First-principles data

## the reactant complex of the gas-phase abstraction Ir(acac)3 + H → Ir(CH3C(O)CHC(CH2)O)(acac)2 + H2, doublet; acac: acetylacetonate
r2SCAN-D4//ωB97X-D3(BJ) results
remark: not checked against measurements
H(298 K) − ΣH(free reactants, 298 K): -3.4 kJ mol⁻¹

## bare α-Al2O3(0001) slab, band of the Al-F stretch of F bonded to Al (one mode per cell) at the reacting site after the step MoF6 → MoF5* + F*, cell covering 1.4 square nanometres
rev-vdW-DF2 results
remark: not checked against measurements; the product may have lower forms
integrated IR absorption intensity per cell, polarised along the surface normal: 87 km/mol

## a-SiO2 with 4.1 surface OH sites per nm², band of the Si-O stretch of OH bonded to Si (mixed with the motion of the slab's own bonds; bend of OH bonded to Si; 5 modes per cell) at the reacting site before the step O-H* + HfCl4 → O-HfCl3* + HCl, cell covering 1.5 square nanometres
PBEsol results
remark: not checked against measurements; one small patch, and a learned potential made the glass
integrated IR absorption intensity per cell, polarised along the surface normal: 210 km/mol

## Si at the Cu(001)/TiN(001) coincidence interface, 1 solute per 0.83 nm², 13:9 surface unit cell match, twist angle 33.7°, TiN strain 1.5% and 1.5%
r2SCAN results
remark: not checked against measurements; an idealized interface, with no sites tried inside the TiN
E_seg at the most favorable segregation site, relative to a substitutional site in bulk Cu (negative if bound): -0.34 eV

## (0001)-oriented hexagonal La2O3 with a hydroxylated surface carrying 10.0 OH sites per nm², Si atom (in Cl5Si2; bonded to 2 Cl and Si, and to O of the surface) of the adsorbed product of the step O-H* + Si2Cl6 → O-Si(SiCl3)Cl2* + HCl (SiCl3 = trichlorosilyl), adsorbed at an areal density of 0.83/nm²
r2SCAN on r2SCAN+rVV10 geometries results
remark: one of several forms of this termination; the surface is metastable, as it has a lower form; the product may have lower forms; a little less sure, as it converged slowly
Bader charge on core-ionised Si, counting the hole's positive charge: 1.62 e
gain in QTAIM electron population of the adsorbate due to the core hole (exaggerates the charge transfer): 0.32

## rutile TiO2 (P42/mnm), Pd on Ti's site, net spin 2 μB at charge +2 and 1 μB at charge +1
HSE06 results
remark: the same atoms are lower as another defect; depends on the cell's size; such energies were too low in their lab check
vertical emission energy for radiative electron capture at charge state +2: 2.04 eV

## VN (P-6m2), interstitial Zn
r2SCAN results
remark: a structure wasn't relaxed in its final electronic state
Bader charge on Zn: 0.30 e
atomic magnetic moment of zinc: 0 μ_B
V_rel: 16.6 Å^3
minimum Zn-N distance: 1.79 Å
minimum Zn-V distance: 2.22 Å

## an O vacancy with added 2 H near the interface of amorphous La2O3 on amorphous SiO2, 0.5 Å into the amorphous La2O3 from interface 1
HISS results
remark: one site in one model; a metastable level in HSE06; includes a wider rearrangement of the stack; the same calculation in HSE06 missed its lab check
Et − Ev (+2/+1), a-La2O3: 4.78 eV

## pentatitanium trisilicide (P63/mcm), dissolved Cd, chemical potentials bounded by the elemental phases or spontaneous vacancy formation, competing compounds not considered
RPBE on r2SCAN geometries results
remark: not checked against measurements; this route is in doubt
equilibrium interstitial diffusion activation energy Q in the Ti-rich limit, measured from its lowest-energy site: 2.80 eV
equilibrium interstitial diffusion activation energy Q in the Si-rich limit, measured from its lowest-energy site: 3.03 eV

## In-Ga-O in the amorphous phase (In:Ga at. ratio 2:1), O atom (bonded to 1 In and 2 Ga; 3.09 Å from the defect) at an O vacancy (charge +2; the missing O was bonded to 1 In and 2 Ga; nearest metals Ga at 2.1 Å, In at 2.2 Å, Ga at 2.6 Å, Ga at 2.8 Å and In at 3.6 Å)
r2SCAN results
remark: not checked against measurements; a learned potential made the glass; includes a lasting rearrangement of the glass; without the cell's charged background, about 0.2 eV higher per unit of positive charge; with the core hole its sign may differ
initial-state ΔBE(O 1s) vs. the O mean in the defect-free film: -0.22 eV
O 1s binding energy shift without final-state effects, relative to the same atom in the absence of the defect: 0.34 eV

## pristine AlN(10-10), surface Al atom (bonded to 3 N, and to F of the adsorbate; 0.1 Å below the adsorbate-free surface's top heavy atom) beside intact adsorbed hexafluorobutadiene, adsorbed at an areal density of 1.08/nm²
r2SCAN on r2SCAN+rVV10 geometries results
remark: at best metastable, as a reacted form is lower
initial-state Bader charge of Al (no core hole): 2.41 e
Bader charge on core-ionised Al, counting the hole's positive charge: 2.71 e

## t-phase HfO2 (P42/nmc) with 6.25% Nd (cation-site basis) and 1.56% compensating O vacancies (O-site basis), Hf30Nd2O63 SQS supercell, one configuration, matched to the polar phase's (001) plane at 0% biaxial strain, own lowest-energy orientation
LDA results
remark: not checked against measurements; the tetragonal cell is distorted, and is tetragonal only on average; 4f levels left out
computed VBM–CBM gap (counting any defect levels): 3.96 eV

## hafnium mononitride (Fm-3m), Hf vacancy at the coherent twin boundary through the cations on (111)
r2SCAN results
relaxation volume far from the fault: -2.7 Å^3

## β-Ga2O3(100) slab in vacuum (6 cation layers, bulk space group C2/m), indexed on a 12.2 × 3.0 × 5.8 Å cell, 2×1 cell, bare, doped with 1 Mg for Ga and 1 interstitial H per 35 Å² cell, dopants in the second cation layer
r2SCAN+rVV10 results
remark: not checked against measurements
mean change on doping in the bond vectors of cation layer 1, counted from the face near the dopants: 0.03 Å
mean change on doping in the bond vectors of cation layer 2, counted from the face near the dopants: 0.14 Å
mean change on doping in the bond vectors of cation layer 3, counted from the face near the dopants: 0.06 Å
mean change on doping in the bond vectors of cation layer 4, counted from the face near the dopants: 0.02 Å
mean change on doping in the bond vectors of cation layer 5, counted from the face near the dopants: 0.01 Å
mean change on doping in the bond vectors of cation layer 6, counted from the face near the dopants: 0.00 Å

## Ti(CH3)Cl3* → Ti(CH2)Cl3* + H* on Si-terminated C54-TiSi2(111) with 17.6 Ti/nm² preadsorbed, 1.36 nm² of surface per periodic cell
optB88-vdW//rev-vdW-DF2 results
remark: the same calculation in rev-vdW-DF2 missed its lab check on clean surfaces' barriers; the program warned about an electronic state; the clean surface was searched harder than the layer; the clean surface's value is doubtful
transition-state destabilization relative to the clean surface, both energies referenced to the gas (positive = less stable): -5.00 eV

## a free-standing (101) film of 8 cation layers cut from polar orthorhombic (Pca21) Hf0.5Zr0.5O2, polar axis c, Hf and Zr in alternate planes, with 1 NH3 taken up on each face per 37 Å² cell
r2SCAN+rVV10 results
remark: not checked against measurements; it may have no barrier to the lower form; only metastable
mean Bader charge of the cations in cation layer 1 from the face the polarization points toward: 2.62 e
mean Bader charge of the cations in cation layer 2 from the face the polarization points toward: 2.66 e
mean Bader charge of the cations in cation layer 3 from the face the polarization points toward: 2.67 e
mean Bader charge of the cations in cation layer 4 from the face the polarization points toward: 2.67 e
mean Bader charge of the cations in cation layer 5 from the face the polarization points toward: 2.67 e
mean Bader charge of the cations in cation layer 6 from the face the polarization points toward: 2.68 e